DFT results

At the B2GP-PLYP-D3(BJ)//ωB97X-D3(BJ) level, the gas-phase ion-pair formation e⁻ + InH2Et → InH2⁻ + C2H5⁺ + e⁻ (remark: not checked against measurements) shows a thermochemical threshold at 0 K of 9.24 eV.
According to r²SCAN+rVV10, tetragonal HfO<sub>2</sub> (P42/nmc) whose cation sites are 6.25% Gd and 3.12% Ti and whose O sites are 1.56% vacant for charge compensation (cell and ions relaxed to zero stress, single Hf<sub>29</sub>Gd<sub>2</sub>TiO<sub>63</sub> SQS cell) (remark: not checked against measurements) has a K<sub>VRH</sub> of 206 GPa and a VRH shear modulus of 53 GPa.
According to RPBE on r²SCAN geometries, Cu on W's site in amorphous Ni55W45 (mean over sites) (remark: not checked against measurements; a learned potential made the glass; only 1 site gave a value) has an E<sub>sub</sub> with μ_Cu and μ_W set to the bulk elements of 0.67 eV.
At the DFT (r2SCAN) level, a C-on-O substitution paired with K at an interstitial site in quartz (silica) (P3<sub>2</sub>21) (charge 0, C1 symmetry, local vibrational mode: the 2nd highest of 2, in a phonon gap) (remark: its lab check passed, but had no case like this; may lie within the host's longitudinal optical band) shows a Δω<sub>harm</sub> (¹²C→¹³C at defect C) of -23.1 cm⁻¹ and a Δω<sub>harm</sub> (²⁸Si→³⁰Si, one Si at 1.84 Å from defect C) of -4.2 cm⁻¹.